Simulation summary

| formula | system | method | remark | E_a,app (from the gas-phase reactant) [eV] |
|---|---|---|---|---|
| Rh(CH2CHCH2)3* → Rh(CH2CHCH2)2* + CH2CHCH2* on Rh(111) precovered with 5.1 O atoms/nm² | supercell area of 1.57 nm² | optB88-vdW//rev-vdW-DF2 | the same calculation in rev-vdW-DF2 missed its lab check on clean surfaces' barriers; any barrier to entering the layer is left out; only an estimate, as no saddle converged | -0.91 |